{"formula": "Pt₄Sb₄Ti₃", "sg": "I-42m, No. 121", "xc": "HSE06+SOC", "a-axis Seebeck coefficient αa (undoped, T = 600 K) [μV/K]": 309, "a-axis Seebeck coefficient αa (undoped, T = 900 K) [μV/K]": 153, "intrinsic Seebeck coefficient along the c axis at 600 K [μV/K]": -151, "intrinsic Seebeck coefficient along the c axis at 900 K [μV/K]": 0}
{"formula": "ordered W₀.₂₅Mo₀.₇₅Se₂", "sg": "P-6m2, No. 187", "xc": "r2SCAN+SOC", "remark": "The undoped crystal's own electrons and holes change the coefficient by 10 μV/K or more up to 10¹⁸ per cm³ at 900 K, and the second set's often at heavier doping and lower temperature too. Those values hang on the gap, and on giving electrons and holes the same relaxation time. r2SCAN usually makes a gap too narrow", "thermoelectric power of the undoped crystal at 600 K with density-of-states scattering [μV/K]": 401, "thermoelectric power of the undoped crystal at 900 K with density-of-states scattering [μV/K]": 340}
{"formula": "LaPtInGa2", "sg": "P4/nmm", "xc": "r2SCAN", "main component Vzz of the EFG tensor at Pt [×10²¹ V/m²]": -0.15, "ηQ(Pt)": 0.00}
{"formula": "MgNi₁₁", "sg": "C2/m, No. 12", "xc": "r2SCAN+SOC", "magnetic anisotropy constant K [MJ/m³]": 0.051, "magnetocrystalline energy [meV per magnetic atom]": 0.0037}
{"formula": "zinc-blende ClCu", "case": "r2SCAN-optimized structure", "xc": "G₀W₀@HSE06", "theoretical Eg (direct) [eV]": 3.44, "experimental value": "band gap 3.31 eV"}
{"formula": "Bi₃S₃Se", "sg": "P2₁/m, No. 11", "case": "hole carriers", "xc": "r2SCAN+SOC", "remark": "The undoped crystal's own electrons and holes change the coefficient by 10 μV/K or more up to 10²¹ per cm³ at 300 K, up to 10²¹ at 600 K and up to 10²¹ at 900 K, and the second set's often at heavier doping and lower temperature too. Those values, of which some even have their sign reversed, hang on the overlap, and on giving electrons and holes the same relaxation time. r2SCAN can close a real gap. HSE06 gives these bands no gap", "Seebeck coefficient α for a doping density of 1e+18/cm³ at 300 K [μV/K]": -2, "Seebeck coefficient α for a doping density of 1e+19/cm³ at 300 K [μV/K]": -2}
{"formula": "Ba2Ge", "sg": "Pnma", "case": "interstitial Ge", "xc": "HSE06", "(+/0) CTL above the VBM [eV]": 0.06, "(+/0) CTL below the CBM [eV]": 0.25, "(0/-) CTL above the VBM [eV]": 0.28, "(0/-) CTL below the CBM [eV]": 0.04}
{"formula": "Cu₃Ir₄O₁₂", "sg": "Im-3, No. 204", "case": "193Ir Mössbauer resonance", "xc": "r2SCAN", "quadrupole splitting ΔEQ of Ir [mm/s]": 1.70, "main component Vzz of the EFG tensor at Ir [×10²¹ V/m²]": 11.0, "ηQ(Ir)": 0.00}
{"formula": "F₂S₃SnSr₂", "sg": "Pnma, No. 62", "case": "hole carriers", "xc": "r2SCAN+SOC", "Seebeck coefficient α for a doping density of 1e+18/cm³ at 900 K [μV/K]": 797, "Seebeck coefficient α for a doping density of 1e+19/cm³ at 900 K [μV/K]": 598, "Seebeck coefficient α for a doping density of 1e+20/cm³ at 900 K [μV/K]": 401, "Seebeck coefficient α for a doping density of 1e+21/cm³ at 900 K [μV/K]": 212}
{"formula": "ordered Ba₀.₅Ca₀.₅P₂O₆", "sg": "P2₁/c, No. 14", "case": "calculated at 300 K", "xc": "r2SCAN", "percent 4-phonon contribution to τ⁻¹ of heat-carrying phonons": 10, "coherence contribution to lattice thermal conductivity in percent": 33}
{"formula": "IrPdPt6", "sg": "P4/mmm", "case": "193Ir Mössbauer spectrum", "xc": "r2SCAN", "quadrupole splitting ΔEQ of Ir [mm/s]": 0.10, "main component Vzz of the EFG tensor at Ir [×10²¹ V/m²]": 0.64, "ηQ(Ir)": 0.00}
{"formula": "SrNiO3", "sg": "P63mc", "case": "holes", "xc": "HSE06+SOC", "Seebeck coefficient α for a doping density of 1e+18/cm³ at 600 K [μV/K]": 789, "Seebeck coefficient α for a doping density of 1e+19/cm³ at 600 K [μV/K]": 591, "Seebeck coefficient α for a doping density of 1e+20/cm³ at 600 K [μV/K]": 397, "Seebeck coefficient α for a doping density of 1e+21/cm³ at 600 K [μV/K]": 225}
{"formula": "CoIr₃", "sg": "C2/m, No. 12", "xc": "r2SCAN+SOC", "μ_orb of Co (spins ∥ [0.33 0 1]) [μ_B]": 0.068, "μ_orb of Co (spins ∥ [1 0 −0.96]) [μ_B]": 0.066}
{"formula": "AuCu₂F₆", "sg": "C2/c, No. 15", "case": "197Au Mössbauer resonance", "xc": "r2SCAN", "quadrupole splitting ΔEQ of Au [mm/s]": -1.44, "main component Vzz of the EFG tensor at Au [×10²¹ V/m²]": -13.6, "ηQ(Au)": 0.12}
{"formula": "CrAsO4", "sg": "Pnma", "case": "Cr 2p core level, reference: chromium, in space group 229", "xc": "r2SCAN", "core-level binding energy referenced to the VBM [eV]": 574.70}
{"formula": "Cr₂NZn", "sg": "R3m, No. 160", "xc": "r2SCAN+SOC", "magnetic anisotropy constant K [MJ/m³]": 0.26, "magnetocrystalline energy [meV per magnetic atom]": 0.038}
{"formula": "33R-CSi", "xc": "r2SCAN", "electron Fröhlich parameter αe": 0.404, "stabilisation energy of the electron polaron [meV]": 49, "polaron mass for electrons [m0]": 0.57, "hole Fröhlich coupling constant": 0.678, "polaron binding energy Ep (holes) [meV]": 83}
{"formula": "C₁₂H₁₆AuS₈", "sg": "P1, No. 1", "case": "197Au Mössbauer resonance", "xc": "r2SCAN+rVV10", "quadrupole splitting ΔEQ of Au [mm/s]": 2.06, "main component Vzz of the EFG tensor at Au [×10²¹ V/m²]": 18.6, "ηQ(Au)": 0.52}
{"formula": "Cr₂GaV", "sg": "P4₂/mmc, No. 131", "xc": "r2SCAN", "E_hull [meV/atom]": 61, "DOS(EF) [per eV per atom]": 0.43, "band value of the electronic specific heat coefficient [mJ/(mol K²)]": 4.08, "crystal density [g/cm3]": 6.62}
{"formula": "P₂S₆V", "sg": "P1, No. 1", "xc": "r2SCAN+rVV10", "rms displacement u_rms of V along [100] at T = 298 K [Å]": 0.092, "b-axis RMS displacement of V at 298 K [Å]": 0.086, "u_rms of V along c at 298 K [Å]": 0.110, "rms displacement u_rms of P along [100] at T = 298 K [Å]": 0.087, "b-axis RMS displacement of P at 298 K [Å]": 0.088, "u_rms of P along c at 298 K [Å]": 0.100}
{"formula": "BrMnSbSe₂", "sg": "Pnma, No. 62", "xc": "r2SCAN", "Curie–Weiss temperature [K]": -113}
{"formula": "rock salt-structured LiCl(001)/Ag(111) interface", "xc": "r2SCAN+rVV10", "interface distance d_int [Å]": 3.12}
{"formula": "HfMo₂O₈", "sg": "P-31c, No. 163", "case": "niobium substituting for hafnium (Nb_Hf), Wyckoff position 4f (1/3, 2/3, 0.03), most favorable growth conditions for the defect", "xc": "r2SCAN+rVV10 with HSE06 band edges", "formation energy with the Fermi level at midgap [eV]": -0.37}
{"formula": "Bi₂FeSc₆", "sg": "P-62m, No. 189", "xc": "r2SCAN+SOC", "magnetic anisotropy constant K [MJ/m³]": 0.22, "magnetocrystalline energy [meV per magnetic atom]": 0.29}
{"formula": "CuS₃ScSr", "sg": "Cmcm, No. 63", "xc": "HSE06+SOC", "relaxation-time-normalized electrical conductivity of the undoped crystal at 900 K [×10¹⁸ per Ω m s]": 4.4e-05}
{"formula": "H₆IrY", "sg": "R-3m, No. 166", "xc": "r2SCAN", "main component Vzz of the EFG tensor at Ir [×10²¹ V/m²]": 0.60, "ηQ(Ir)": 0.00, "Ir quadrupolar coupling constant CQ (absolute value) [MHz]": 11.9, "highest ν_NQR(Ir) [MHz]": 5.93}
{"formula": "In₈Ir₄Sr", "sg": "I4/mmm, No. 139", "case": "193Ir Mössbauer resonance", "xc": "r2SCAN", "quadrupole splitting ΔEQ of Ir [mm/s]": -1.69, "main component Vzz of the EFG tensor at Ir [×10²¹ V/m²]": -10.9, "ηQ(Ir)": 0.07}
{"formula": "O₆VWZn₂", "sg": "P2₁/c, No. 14", "xc": "r2SCAN+U shifted to the HSE06 gap", "direct optical absorption onset E_onset at 10 μm⁻¹ [eV]": 1.80}
{"formula": "Ag2BeSiTe4", "sg": "I-4", "case": "neutral Si vacancy, Si-rich", "xc": "r2SCAN+rVV10", "remark": "ends as Be on Si's site, 4.2 Å from a vacancy of Be", "ΔEf [eV]": 1.95}
{"formula": "AgAu₂YZn₂", "sg": "P-3m1, No. 164", "xc": "r2SCAN", "main component Vzz of the EFG tensor at Au [×10²¹ V/m²]": 18.7, "ηQ(Au)": 0.00}
{"formula": "Bi₂GeLa₅", "sg": "Pbam, No. 55", "xc": "r2SCAN+rVV10", "Bi quadrupolar coupling constant CQ (absolute value) [MHz]": 124, "highest ν_NQR(Bi) [MHz]": 20.5}
{"formula": "SrGeO3", "sg": "P-1", "case": "holes", "xc": "HSE06", "remark": "The holes are so heavy that they may hop rather than move in bands, which the calculation assumes", "maximum S²σ/τ at 600 K [×10¹⁰ W/(m K² s)]": 6.5, "maximum S²σ/τ at 900 K [×10¹⁰ W/(m K² s)]": 6.2}